Calculated properties

C₂₂H₂₈N₂O₆ [P-1, no. 2]; r2SCAN+rVV10; atomic volume: 8.6 Å3/atom
Gd₂V₂O₇ [C2, no. 5]; r2SCAN+U; atomic volume: 14.9 Å3/atom
SrCuBiAs [P4/nmm, no. 129]; r2SCAN+rVV10; atomic volume: 24.9 Å3/atom
BaCuO2 [P63/mmc]; r2SCAN+U; atomic volume: 22.0 Å3/atom
LaZnSi [Pmmm]; r2SCAN meta-GGA; atomic volume: 22.5 Å3/atom
Gd₃NiPdAgIn₃ [P-6, no. 174]; r2SCAN meta-GGA; atomic volume: 22.1 Å3/atom
Ti3Te2Se2 [C2/m]; r2SCAN meta-GGA; atomic volume: 22.8 Å3/atom
Ba₂Rh₂SnSi [P4mm, no. 99]; r2SCAN+rVV10; atomic volume: 29.5 Å3/atom
LaMg₃Ag₂ [C2/m, no. 12]; r2SCAN meta-GGA; atomic volume: 23.8 Å3/atom
Sm4MgRh [F-43m]; r2SCAN meta-GGA; atomic volume: 28.3 Å3/atom
CsCeNiS₃ [Cmcm, no. 63]; r2SCAN+rVV10; atomic volume: 26.2 Å3/atom
MgTi₂Pd₉ [P4/mmm, no. 123]; r2SCAN meta-GGA; atomic volume: 14.9 Å3/atom
NaBi₂MnO₆ [R3, no. 146]; r2SCAN+U; atomic volume: 13.0 Å3/atom
SrPt2AlGe [P4/nmm]; r2SCAN meta-GGA; atomic volume: 19.6 Å3/atom
LaYSi [P4/nmm, no. 129]; r2SCAN meta-GGA; atomic volume: 28.3 Å3/atom
CaNpO₂(SeO₃)₂ [P-1, no. 2]; r2SCAN+U; atomic volume: 15.3 Å3/atom
SrAgAsO₄ [Cmcm, no. 63]; r2SCAN meta-GGA; atomic volume: 15.2 Å3/atom
CaMgAuIn [Amm2, no. 38]; r2SCAN meta-GGA; atomic volume: 23.5 Å3/atom
Ba12Pd5O2 [C2/m]; r2SCAN meta-GGA; atomic volume: 36.6 Å3/atom
Sr2Ca4Bi3F2 [I4/mmm]; r2SCAN+rVV10; atomic volume: 27.8 Å3/atom
Sc6Pd5Zn [Cmmm]; r2SCAN meta-GGA; atomic volume: 18.0 Å3/atom
Rb₃KTl₂Br₆ [C2/m, no. 12]; r2SCAN+rVV10; atomic volume: 37.8 Å3/atom
Ca₃Ac₂PuN₆ [C2/m, no. 12]; r2SCAN meta-GGA; atomic volume: 17.3 Å3/atom
CsZnScTe3 [Cmcm]; r2SCAN+rVV10; atomic volume: 33.4 Å3/atom